HSE06 hybrid DFT run on MoO₂ (molybdenum dioxide) [Fm3̄m] finished: E_f = -1.85 eV atom⁻¹; vs observed: MoO2 (P21/c): formation enthalpy -588.9 kJ/mol (298 K)
DFT-LDA run on Sn3Si5CGe7 [Cm], neutral Ge vacancy (site 1 of 7), 48-atom cell finished: electronic density of states near the Fermi level (within about 0.4 eV) = 0.159 states/eV per atom
r2SCAN+rVV10 run on NbIrNi4 [F-43m] finished: electronic density of states near the Fermi level (within about 0.4 eV) = 1.020 states/eV per atom
DFT (PBEsol) run on Cd₄ZnS₂Te₃ [Cm] finished: average volume per atom = 28.7 Å3/atom
TM run on La-Pt-Pd-Al compound LaPtPdAl₂ [P4/nmm], (100) face, t_film = 8.7 Å finished: theoretical energy band gap = 0.00 eV
optB86b-vdW run on Pt-Pd-Ni compound PtPdNi₃ [C2/m], Au_Pd center, site fraction 1/6 finished: electronic density of states near the Fermi level (within about 0.4 eV) = 1.483 states/eV per atom, near-EF spin polarization = -52.85 %, total magnetic moment per cell = 15.84 μ_B, maximum atom-resolved spin moment = 0.763 μ_B
DFT-LDA run on zirconium cobalt silicide (ZrCoSi₃) [Cmmm], (100) face, t_film = 5.7 Å finished: electronic density of states near the Fermi level (within about 0.2 eV) = 0.796 states/eV per atom
EAM (force field) run on Ag6Al [R-3] finished: single-crystal elastic constant C44 = 25.91 GPa, Poisson's ratio (Voigt–Reuss–Hill average) = 0.363, vL (polycrystal) = 3.839 km/s, transverse wave speed cT in a polycrystalline solid = 1.782 km/s, ΘD (elastic) = 232.6 K
HISS run on ScRh3 [Pm-3m], (311) surface, 4.7 Å film (remark: doubtful: it includes the strain energy of another functional's geometry) finished: surface energy σ = 2.42 J m⁻²
r2SCAN+SOC run on niobium carbide (Nb₅C₂) [C2/c], (110) face, t_film = 10.0 Å finished: electronic density of states near the Fermi level (within about 0.2 eV) = 0.544 states/eV per atom
r2SCAN meta-GGA run on Cu3V2O8 [P21/c], S substituting for O (site 1 of 4), 1 in 16 (remark: not the ground state) finished: total magnetic moment per cell = 6 μ_B, maximum atom-resolved spin moment = 0.677 μ_B
DFT (PBEsol) run on Mo₃Ti₅C₂N₂ [C2], V_Mo⁰ center (next to 1 C and 2 N), supercell size: 36 atoms, reference: pure elements finished: formation enthalpy = 2.94 eV